Simulation summary

GeSb2Ti5 (C2/c, no. 15) by DFT-PBEsol => D(E) averaged from about 0.4 eV below to about 0.4 eV above EF 0.875 states/eV per atom
Y2IrNiAl intermetallic (Imm2, no. 44) by OFR2 => D(E) averaged from about 0.4 eV below to about 0.4 eV above EF 0.739 states/eV per atom
B2Fe5Si (Fmmm, no. 69), point defect Ge_Si, on 1 of 4 sublattice sites by DFT-PBEsol => D(E) averaged from about 0.4 eV below to about 0.4 eV above EF 0.910 states/eV per atom, spin polarisation in the vicinity of the Fermi level -40.40 %, total spin magnetic moment of the cell 31.46 Bohr magnetons, maximum spin magnetic moment on a single atom 1.901 Bohr magnetons
MoAl5 intermetallic (P6322, no. 182) by r2SCAN+D3(BJ) => D(E) averaged from about 0.4 eV below to about 0.4 eV above EF 0.172 states/eV per atom
C3Hf4O (Cmmm, no. 65) by r2SCAN+D3(BJ)+SOC => D(E) averaged from about 0.4 eV below to about 0.4 eV above EF 0.217 states/eV per atom
gamma-titanium aluminide by mTASK => D(E) averaged from about 0.4 eV below to about 0.4 eV above EF 0.728 states/eV per atom
barium bismuth selenide (Ba4BiSe2) (I41/amd, no. 141) by r2SCAN+SOC => D(E) averaged from about 0.4 eV below to about 0.4 eV above EF 0.649 states/eV per atom
IrAl3 (P63/mmc), Pd substituting for Ir, 12.5% Pd by hybrid DFT (HSE06) => D(E) averaged from about 0.4 eV below to about 0.4 eV above EF 0.190 states/eV per atom
hafnium tantalum tin sulfide (Hf2TaSnS8) (P3m1, no. 156) by rVV10 => D(E) averaged from about 0.4 eV below to about 0.4 eV above EF 0.220 states/eV per atom
LaPd3In2 (P63/mmc), neutral La interstitial, 36-atom cell by vdW-DF-C09 => D(E) averaged from about 0.4 eV below to about 0.4 eV above EF 0.513 states/eV per atom
ScRh2PtB (P2/m), Ag substituting for Pt, 1 in 6 by OFR2 => D(E) averaged from about 0.4 eV below to about 0.4 eV above EF 0.305 states/eV per atom
CaPt3B (P-6m2), neutral O interstitial, 30-atom cell by mTASK => D(E) averaged from about 0.4 eV below to about 0.4 eV above EF 0.242 states/eV per atom
HfZrSbAs (P63mc), Ta substituting for Zr, 1 in 8 by DFT-PBEsol => D(E) averaged from about 0.4 eV below to about 0.4 eV above EF 0.287 states/eV per atom
Ge2HfSi6Ti3 (C2, no. 5) by DFT (r2SCAN) => D(E) averaged from about 0.4 eV below to about 0.4 eV above EF 0.329 states/eV per atom
MgLaRu2Ge2 (P4mm), Ag substituting for Ru, 1 in 8 by hybrid DFT (HSE06) => D(E) averaged from about 0.4 eV below to about 0.4 eV above EF 0.353 states/eV per atom
Mg3Zr2 intermetallic (R-3m, no. 166), point defect Cd_Mg (next to 9 Mg and 3 Zr), Cd doping level: 16.7% by HISS => D(E) averaged from about 0.4 eV below to about 0.4 eV above EF 0.453 states/eV per atom
Ca3Mg7In4 intermetallic (P-1, no. 2), point defect H_i (q = 0), 28-atom host supercell by hybrid DFT (HSE06) => D(E) averaged from about 0.4 eV below to about 0.4 eV above EF 0.363 states/eV per atom
A15 Nb3Si, point defect Bi_Si, on 1 of 16 sublattice sites by DFT (LDA) => D(E) averaged from about 0.4 eV below to about 0.4 eV above EF 1.053 states/eV per atom
strontium calcium yttrium selenide (SrCa2YSe4) (P2/m, no. 10), point defect Vac_Y (q = 0), 32-atom host supercell by MS-B86bl => D(E) averaged from about 0.4 eV below to about 0.4 eV above EF 0.156 states/eV per atom
C4MoNbSi2 (P3m1, no. 156) by rev-vdW-DF2 => D(E) averaged from about 0.4 eV below to about 0.4 eV above EF 0.473 states/eV per atom
FN5Y6 (C2/m, no. 12) by HSE12s => D(E) averaged from about 0.4 eV below to about 0.4 eV above EF 0.186 states/eV per atom
Ba2In5Al3 intermetallic (C222, no. 21), point defect Ga_Al (5-fold site), on 1 of 9 sublattice sites by hybrid DFT (HSE06) => D(E) averaged from about 0.4 eV below to about 0.4 eV above EF 0.231 states/eV per atom
Ru5CuAl6 (C2/m) by AM05 => D(E) averaged from about 0.4 eV below to about 0.4 eV above EF 0.564 states/eV per atom
Ti3Nb2Al2 intermetallic (R-3m, no. 166), point defect Vac_Nb (q = 0), 28-atom host supercell by DFT-PBEsol => D(E) averaged from about 0.4 eV below to about 0.4 eV above EF 1.042 states/eV per atom
Ca2Rh intermetallic (I4/mcm, no. 140) by hybrid DFT (HSE06) => D(E) averaged from about 0.4 eV below to about 0.4 eV above EF 0.440 states/eV per atom
FeZn2Al6 intermetallic (P-62m, no. 189), point defect Vac_Zn (q = 0), 27-atom host supercell by LAK => D(E) averaged from about 0.4 eV below to about 0.4 eV above EF 0.437 states/eV per atom
Sc5Rh6Ga (Immm), neutral Sc vacancy (site 3 of 3), 24-atom cell by vdW-DF3-opt1 => D(E) averaged from about 0.4 eV below to about 0.4 eV above EF 0.351 states/eV per atom
calcium zinc antimonide (CaZn2Sb2) (Amm2, no. 38) by hybrid DFT (HSE06) => D(E) averaged from about 0.4 eV below to about 0.4 eV above EF 0.060 states/eV per atom
C3Si11 (Cm, no. 8), point defect As_Si (site 7 of 11), on 1 of 33 sublattice sites by DFT (r2SCAN) => D(E) averaged from about 0.4 eV below to about 0.4 eV above EF 0.138 states/eV per atom
tantalum niobium nitride (TaNb2N3) (P-3m1, no. 164) by HSEsol => D(E) averaged from about 0.4 eV below to about 0.4 eV above EF 0.139 states/eV per atom
scandium palladium telluride (ScPd5Te) (P4/mmm, no. 123), point defect S_Te, on 1 of 4 sublattice sites by DFT-PBEsol => D(E) averaged from about 0.4 eV below to about 0.4 eV above EF 0.367 states/eV per atom
AuCu (Pm-3m), Pt substituting for Au, 1 in 16 by BEEF-vdW => D(E) averaged from about 0.4 eV below to about 0.4 eV above EF 0.298 states/eV per atom